According to PBE+D3(BJ), a neutral vacancy on the Sn sublattice (site 1 of 3) in Ge2N8SiSn3 in Pm (28-atom host supercell) has a total spin moment per cell of 4 μ_B and a largest single-site spin moment (m_max) of 0.606 μ_B.

According to DFT (r2SCAN), a neutral vacancy on the In sublattice in ordered Sc0.75In0.25N in R-3m (32-atom host supercell) (remark: doubtful) has a total spin moment per cell of 0.406 μ_B and a largest single-site spin moment (m_max) of 0.050 μ_B.

At the DFT (PBEsol) level, a neutral Si-on-N antisite in chalcopyrite MgN2Si (32-atom host supercell) shows a total spin moment per cell of 1 μ_B and a largest single-site spin moment (m_max) of 0.227 μ_B.

At the r2SCAN+rVV10 level, Sb on the Te site (site 3 of 3) in ordered MgS0.25Te0.75 in P3m1 (1-in-12 replacement) (remark: doubtful: the moment doesn't fit the electron count, so bands are partly filled on this k-mesh) shows a total spin moment per cell of 0.778 μ_B and a largest single-site spin moment (m_max) of 0.218 μ_B.

According to PW91, As substituting for Se in a sheet of SnSSe (14.3% As) (remark: doubtful: the moment doesn't fit the electron count, so bands are partly filled on this k-mesh) has a total spin moment per cell of 0.774 μ_B and a largest single-site spin moment (m_max) of 0.233 μ_B.

At the DFT (PBE) level, Pb on the Li site in rock salt ClLi (1-in-16 replacement) shows a total spin moment per cell of 1 μ_B and a largest single-site spin moment (m_max) of 0.508 μ_B.

According to PBE+D3(BJ), a neutral vacancy on the Sn sublattice in GeMg2O6Sn in R3 (40-atom host supercell) has a total spin moment per cell of 4 μ_B and a largest single-site spin moment (m_max) of 0.505 μ_B.

At the DFT (PBEsol) level, a neutral vacancy on the K sublattice in K2O3Sn in Pnma (24-atom host supercell) shows a total spin moment per cell of 0.999 μ_B and a largest single-site spin moment (m_max) of 0.247 μ_B.

At the DFT (PBEsol) level, a neutral vacancy on the Ga sublattice in GaO4ScZn in R3m (28-atom host supercell) shows a total spin moment per cell of 3.001 μ_B and a largest single-site spin moment (m_max) of 0.288 μ_B.

At the PBEsol+D3(BJ) level, a neutral vacancy on the Sb sublattice in pyrargyrite Ag3S3Sb (28-atom host supercell) (remark: doubtful) shows a total spin moment per cell of 0.166 μ_B and a largest single-site spin moment (m_max) of 0.026 μ_B.

At the PBEsol+D3 level, a neutral vacancy on the In sublattice (site 1 of 3) in ordered In1.5Ga0.5O3 in R3 (40-atom host supercell) shows a total spin moment per cell of 3 μ_B and a largest single-site spin moment (m_max) of 0.440 μ_B.

At the r2SCAN+D4 level, C on the N site in willemite-II N4Si3 (1-in-16 replacement) shows a total spin moment per cell of 1 μ_B and a largest single-site spin moment (m_max) of 0.386 μ_B.

According to DFT (r2SCAN), a neutral vacancy on the Be sublattice (3-fold site) in BaBe3O4 in P-62c (64-atom host supercell) has a total spin moment per cell of 2 μ_B and a largest single-site spin moment (m_max) of 0.426 μ_B.

According to DFT (PBE), P substituting for O in beta-TaNO in P21/c (1 in 8) has a total spin moment per cell of 0.999 μ_B and a largest single-site spin moment (m_max) of 0.252 μ_B.

At the DFT (r2SCAN) level, a neutral Zr vacancy in ZrTiGe2O8 in Immm (48-atom cell) shows a total spin moment per cell of 3.918 μ_B and a largest single-site spin moment (m_max) of 0.780 μ_B.

According to DFT (PBE), a neutral interstitial H atom in CaS in I4/mmm (biaxial ε∥ = -1.5% on (001), 32 atoms/cell) has a total spin moment per cell of 1 μ_B and a largest single-site spin moment (m_max) of 0.207 μ_B.